With MACE-MPA-0 (machine-learned potential), we obtain for cubic Hf12CoPt3 (space group Fm-3) an E_f of -0.37 eV atom⁻¹.
With r2SCAN, we obtain for a (110) slab of tetragonal Sc5SiS4 (space group I4/m) (slab thickness = 11.6 Å) an E_vac − E_F of 2.66 eV.
Calculations on a neutral O-site vacancy (V_{O}) (next to 1 Ge) in monoclinic LaAlGeO5 (space group C2/c) (48-atom supercell, referenced to the pure elements) with MACE-MPA-0+D3(BJ) (machine-learned potential) yield an E_form of 4.09 eV.
Calculations on a (110) slab of tetragonal TiNbO4 (space group I41md) (slab thickness = 7.1 Å) with PBEsol yield a surface formation energy of 0.87 J/m^2.
With EAM (force field), we obtain for monoclinic Co5Cu2 (space group C2/m) a VRH shear modulus G of 61.41 GPa, a Young's modulus (Voigt–Reuss–Hill average) of 163.1 GPa, a ν_VRH of 0.328, a longitudinal acoustic velocity (polycrystalline average) of 5.216 km/s, a transverse acoustic velocity v_T in polycrystalline form of 2.637 km/s and a Debye temperature from elastic constants of 391.9 K.
Calculations on a Mn-for-Fe substitution (Mn_{Fe}) in monoclinic FeCo2AlC (space group P2/m) (1/6 substitution) with LDA yield a D(E) averaged from about 0.4 eV below to about 0.4 eV above E_F of 0.975 states/eV per atom, a spin polarisation of the electronic states near the Fermi level of -20.19 %, a total spin magnetic moment of the cell of 6.417 μ_B and a largest atomic spin magnetic moment of 1.358 μ_B.
Calculations on a Cd-for-Ga substitution (Cd_{Ga}) (site 2 of 2) in orthorhombic In2Ga3Sb5 (space group F222) (1/9 substitution) with PBEsol yield a substitution energy of 0.53 eV.
Calculations on Ag5BiTe6 (space group C2/m) with HISS yield a D(E) averaged from about 0.4 eV below to about 0.4 eV above E_F of 0.452 states/eV per atom.
With PBEsol, we obtain for the (11-20) surface of CdZn2S2Te (space group P3m1) (4.1 Å film) an ionization energy of 5.78 eV.
With LDA, we obtain for a (100) slab of tetragonal BaAgBi (space group P4/nmm) (slab thickness = 5.0 Å) (remark: doubtful: it includes the strain energy of another functional's geometry) a surface formation energy of 0.73 J/m^2.
With HSE06, we obtain for rhombohedral Al9NiPt5 (space group R3) a calculated bandgap of 0.00 eV.
With PET-OMAD-S (machine-learned potential), we obtain for cubic YAuAgAl (space group F-43m) a longitudinal acoustic velocity (polycrystalline average) of 3.402 km/s, a transverse acoustic velocity v_T in polycrystalline form of 0.923 km/s and a Debye temperature from elastic constants of 117.4 K.
With PBEsol, we obtain for Ti3Nb2Ru5 (space group P4/mmm) an E_f of -0.53 eV atom⁻¹.
With r2SCAN, we obtain for neutral antisite Rh on the Co sublattice (Rh_{Co}) (next to 8 Co and 4 Pt) in tetragonal RhCo5Pt2 (space group I4/mmm) (supercell of 32 atoms) an average outward movement of the atoms coordinating the defect site of 0.034 angstrom and a maximum host-atom displacement of 0.049 angstrom.
With r2SCAN+SOC, we obtain for a (11-20) slab of rhombohedral YSc2Pd4Zn (space group R-3m) (slab thickness = 4.6 Å) a D(E) averaged from about 0.2 eV below to about 0.2 eV above E_F of 0.622 states/eV per atom.
Calculations on MgCd2Se3 (space group C2/m) with HSE06 yield a lattice parameter along the a axis of 13.18 angstrom, a b-axis lattice constant of 3.974 angstrom, a c-axis length of 11.24 angstrom, a density of 6.062 g/cc, an avg. NN distance r_NN of 2.782 angstrom and a conventional unit-cell parameter β of 115.2 degrees.
Calculations on a (0001) slab of Ag3Ga2 (about 11 Å thick, with tin in place of the outermost gallium) with PBEsol (remark: doubtful: the cells may differ in a second way, such as a distortion that only some of them made, so their differences needn't come from the stated change) yield a D(E) averaged from about 0.2 eV below to about 0.2 eV above E_F of 0.362 states/eV per atom.
With r2SCAN+SOC, we obtain for a neutral native Cu interstitial (Cu_{i}) in tetragonal Ca2IrCuN (space group P4/mmm) (30-atom supercell, referenced to the pure elements) (remark: doubtful: it includes the strain energy of another functional's geometry) an E_form of 0.98 eV.
Calculations on a (110) slab of half-Heusler NaCdAs (slab thickness = 18.4 Å) with HSE06 yield an ionization energy of 3.92 eV.
With HSE06, we obtain for a (100) slab of orthorhombic Zr2Co2Sn (space group Cmmm) (slab thickness = 7.8 Å) an E_vac − E_F of 3.89 eV.
With PBEsol, we obtain for tetragonal La3Al2 (space group P4/mbm) a D(E) averaged from about 0.4 eV below to about 0.4 eV above E_F of 1.314 states/eV per atom.
Calculations on a neutral Ru-site vacancy (V_{Ru}) in tetragonal SrPdRuGe2 (space group I-4m2) (25-atom supercell, referenced to the pure elements) with WC (remark: doubtful: it includes the strain energy of another functional's geometry) yield an E_form of 1.01 eV.
Calculations on tetragonal RhAg8 (space group I4/mmm) with r2SCAN+SOC yield a D(E) averaged from about 0.2 eV below to about 0.2 eV above E_F of 0.368 states/eV per atom.
Calculations on a (10-10) slab of trigonal Ta5Mo (space group P-3m1) (slab thickness = 12.0 Å) with PBEsol yield an E_vac − E_F of 3.92 eV.